Crystal  Symmetry  Case  Functional  Remark  Result
YCuSTe  P21/c  -  r²SCAN  -  G_VRH 29.01 GPa; modulus of elasticity (Hill average) 75.92 GPa; VRH Poisson's ratio 0.309; polycrystalline P-wave velocity 4.193 km/s; speed of sound (shear waves, polycrystal) 2.206 km/s; Debye temperature from elastic constants 263.2 K
La2FePdO6 (11-20) surface  R-3, rhombohedral  5.6 Å slab  HISS  not the ground state  net spin moment 0.40 μ_B/atom
Mg2Au3Ag4  C2/m  neutral Ag vacancy (next to 4 Ag, 4 Au and 4 Mg), 36-atom cell, from the pure elements  HSE  doubtful: it includes the strain energy of another functional's geometry  E_form 0.84 eV
GdFeO3-type lanthanum titanium trioxide  -  substitutional Ni impurity at the Ti site, 1 in every 8 substituted  r²SCAN  doubtful  density of states within about 0.4 eV of the Fermi energy 0.301 states/eV per atom
Sn3PS4F3  R3, rhombohedral  neutral Sn-on-S antisite defect (site 2 of 2), periodic cell with 33 atoms  DD-PBE0  -  calculated largest spacing between adjacent energy levels near the Fermi level 1.557 eV; calculated energy separation between the highest filled and lowest empty states 1.557 eV
MgCuP  F-43m  neutral P vacancy, 24-atom cell, from the pure elements  WC  doubtful: it includes the strain energy of another functional's geometry  E_form 1.54 eV
BaPd4Ge4  I4/m, tetragonal  -  MACE-MPA-0 (machine-learned potential)  -  enthalpy of formation -0.51 eV/atom
Ca3Pd4Sn2  C2/m, monoclinic  -  GAM  doubtful  density of states within about 0.4 eV of the Fermi energy 0.497 states/eV per atom
Nb8Co  I4/mmm  -  PET-OMat-S (machine-learned potential)  -  cell volume per atom 17.5 Å^3/atom
Cs2NiCl5  I4mm  (100) surface, 14.4 Å film  r2SCAN+rVV10  -  maximum atom-resolved spin moment 0.853 Bohr magnetons
K2Na2HgAs2  R-3m, rhombohedral  -  PET-MAD-S 1.6 (machine-learned potential)  -  frequency of the lowest Γ-point optical mode (negative values denote imaginary frequencies) 28.63 cm⁻¹
NaAg2TlSe2  P-3m1, trigonal  -  MS1  -  calculated VBM–CBM gap 0.00 eV